Simulation summary

Cs2KSn2Cl7 (I4/mmm) by r2SCAN+rVV10 -> formation energy -1.75 eV per atom
Zr4FeZn (P4/mcc, #124) by r2SCAN meta-GGA -> formation energy -0.10 eV per atom
UHSeI (R3m, #160) by r2SCAN+rVV10 -> formation energy -1.10 eV per atom
K2NpBr2Cl4 (I4/mmm) by r2SCAN+U -> formation energy -2.06 eV per atom